{"formula": "gas-phase reaction Al(N(CH3)2)2(CH3) → Al(N(CH3)2)2 + CH3", "xc": "a collision-limit estimate on r²SCAN-D4//PBE0-D3(BJ) with Lindemann falloff", "remark": "not checked against measurements", "log10 of an upper bound on the rate constant in s⁻¹ (300 °C, in 100 Pa of N2)": -11.6}
{"formula": "gas-phase reaction IrH(CO)4 → IrH(CO)3 + CO", "xc": "a collision-limit estimate on PBE0-D3(BJ) with Lindemann falloff", "remark": "not checked against measurements", "log10 of an upper bound on the rate constant in s⁻¹ (300 °C, in 100 Pa of N2)": 4.6}
{"formula": "gas-phase reaction Ni(iPr-dad)2 → Ni(CH3CH(CH3)NCHCHNCHCH3)(iPr-dad) + CH3", "case": "iPr-dad: 1,4-diisopropyl-1,4-diazabutadiene", "xc": "a collision-limit estimate on ωB97M-V//PBE0-D3(BJ) with Lindemann falloff", "remark": "not checked against measurements; spin-contaminated; a ground state's spin is unsure", "log10 of an upper bound on the rate constant in s⁻¹ (300 °C, in 100 Pa of N2)": -1.0}
{"formula": "gas-phase reaction TaBr5 → TaBr4 + Br", "xc": "a collision-limit estimate on ωB97M-V//PBE0-D3(BJ) with Lindemann falloff", "remark": "not checked against measurements", "log10 of an upper bound on the rate constant in s⁻¹ (300 °C, in 100 Pa of N2)": -5.7}
{"formula": "gas-phase reaction CH3C(CH3)NC(CH3)O → CH3C(CH3)NCO + CH3", "xc": "a collision-limit estimate on ωB97M(2)//PBE0-D3(BJ) with Lindemann falloff", "remark": "not checked against measurements", "log10 of an upper bound on the rate constant in s⁻¹ (300 °C, in 100 Pa of N2)": -9.7}
{"formula": "gas-phase reaction WOI2 → WOI + I", "xc": "a collision-limit estimate on CCSD(T)//PBE0-D3(BJ) with Lindemann falloff", "remark": "not checked against measurements", "log10 of an upper bound on the rate constant in s⁻¹ (300 °C, in 100 Pa of N2)": -15.9}
{"formula": "gas-phase reaction Al(iPr-amd)I2 → Al(iPr-amd)I + I", "case": "iPr-amd: N,N'-diisopropylacetamidinate", "xc": "a collision-limit estimate on PBE0-D3(BJ) with Lindemann falloff", "remark": "not checked against measurements", "log10 of an upper bound on the rate constant in s⁻¹ (300 °C, in 100 Pa of N2)": -15.5}
{"formula": "the gas-phase reaction Zr(CH3O)(MeCp)2(CH3) → Zr(CH3O)(MeCp)2 + CH3", "xc": "a collision-limit estimate on ωB97M(2)//PBE0-D3(BJ) with Lindemann falloff", "remark": "not checked against measurements", "log10 of an upper bound on the rate constant in s⁻¹ (300 °C, in 100 Pa of N2)": -3.9}
{"formula": "gas-phase reaction Rh(cod)Cp → Rh(cyclo[CH2CH2CHCHCH2CHCHCH])Cp + H", "case": "cod: 1,5-cyclooctadiene", "xc": "a collision-limit estimate on ωB97M(2)//PBE0-D3(BJ) with Lindemann falloff", "remark": "not checked against measurements", "log10 of an upper bound on the rate constant in s⁻¹ (300 °C, in 100 Pa of N2)": -17.1}
{"formula": "gas-phase reaction WCl3 → WCl2 + Cl", "xc": "a collision-limit estimate on ωB97M-V//PBE0-D3(BJ) with Lindemann falloff", "remark": "not checked against measurements; a ground state's spin is unsure", "log10 of an upper bound on the rate constant in s⁻¹ (300 °C, in 100 Pa of N2)": -25.2}
{"formula": "gas-phase reaction F2 → 2 F", "xc": "a collision-limit estimate on ωB97M(2)//PBE0-D3(BJ) with Lindemann falloff", "remark": "not checked against measurements", "log10 of an upper bound on the rate constant in s⁻¹ (300 °C, in 100 Pa of N2)": -6.2}
{"formula": "gas-phase reaction ZrCl3 → ZrCl2 + Cl", "xc": "a collision-limit estimate on PBE0-D3(BJ) with Lindemann falloff", "remark": "not checked against measurements; a ground state's spin is unsure", "log10 of an upper bound on the rate constant in s⁻¹ (300 °C, in 100 Pa of N2)": -31.9}